DFT results

hybrid DFT (HSE06) predicts that Sr5O(PO4)3 (P63/m) has a calculated least direct gap of 3.36 eV.
DFT (r2SCAN) predicts that the Mössbauer signal from 119Sn nuclei in tetragonal MgTi<sub>2</sub>Sn (P4/mmm, tetragonal) has an isomer shift against CaSnO3 or SnO2 (Sn) of 1.58 mm/s, a quadrupole splitting (Sn) of 0.50 mm/s, a field gradient Vzz (Sn) of -5.64 ×10²¹ V/m² and a field gradient's asymmetry (Sn) of 0.64.
DFT (r2SCAN) predicts that monoclinic Ca<sub>3</sub>Cu<sub>2</sub>Ge<sub>4</sub> (C2/m, monoclinic) has a reflectance (450 nm) of 49 %, a reflectance (550 nm) of 40 %, a reflectance (633 nm) of 40 % and a reflectance (650 nm) of 41 %.
r2SCAN+rVV10 gives monoclinic La<sub>6</sub>P<sub>2</sub>OSe<sub>3</sub> (C2/m, monoclinic) a shear modulus of 45.1 GPa, a Young's modulus of 114 GPa, a Poisson ratio of 0.26, a density of 6.11 g/cm³, a hydrostatic bulk modulus of 79.5 GPa and a universal anisotropy index of 1.2.
r2SCAN+rVV10 predicts that Y8Ge3AsTe3 (R-3m) has a band centre from the Fermi level (filled shells, As 4s) of -11.00 eV, an electrons per atom (filled shells, As 4p) of 4.0, a band centre from the Fermi level (filled shells, As 4p) of -2.91 eV, an electrons per atom (filled shells, Te 5s) of 1.6, a band centre from the Fermi level (filled shells, Te 5s) of -12.23 eV and an electrons per atom (filled shells, Te 5p) of 4.6.
r2SCAN+rVV10 gives monoclinic Y<sub>6</sub>IrTe<sub>5</sub> (C2/m, monoclinic) a plasma frequency of 1.32 eV, a rms Fermi velocity of 2.06 ×10⁵ m/s, a resistivity times mean free path of 63.0 ×10⁻¹⁶ Ω m², a lowest plasma frequency of 1.18 eV, a highest plasma frequency of 1.41 eV and a resistivity times mean free path along best axis of 53.5 ×10⁻¹⁶ Ω m².
DFT (r2SCAN) gives orthorhombic LaMg<sub>3</sub>As<sub>3</sub> (Pnma, orthorhombic) a volume of 24.1 Å³/atom.
r2SCAN shifted to the HSE06 gap predicts that cubic Cs<sub>2</sub>PrNpO<sub>6</sub> (Fm-3m, cubic) has an onset of direct absorption at 10 per μm of 3.98 eV, a direct absorption at 589 nm of 0.00 per μm and an efficiency of an ideal solar cell 0.5 μm thick by direct absorption of 1.3 %.
DFT (r2SCAN) predicts that cubic Cr<sub>6</sub>Ni<sub>16</sub>Si<sub>7</sub> (Fm-3m, cubic) has a volume of 11.6 Å³/atom.
DFT (r2SCAN) gives orthorhombic MgAg<sub>14</sub>Sb (Amm2, orthorhombic) a mean Bader charge (Mg) of 1.57 e, a mean Bader charge (Ag) of -0.09 e and a mean Bader charge (Sb) of -0.30 e.
r2SCAN + spin-orbit coupling gives orthorhombic MgBeTe<sub>2</sub> (Pmn2<sub>1</sub>, orthorhombic) a valence spin splitting of 0.00 meV, a valence spin splitting coefficient α of 0.24 eV Å and a conduction spin splitting of 0.00 meV.
GW (G0W0 from r2SCAN) predicts that corundum-type indium sesquioxide (R-3c, rhombohedral) has a calculated band gap of 2.99 eV. In the lab, it shows a band gap of 3.0 eV (corundum type, approximate).